First-principles data

Ta3Nb4 (I4/mmm)
functional: BEEF-vdW
density of states within about 0.4 eV of the Fermi energy: 1.433 states/eV per atom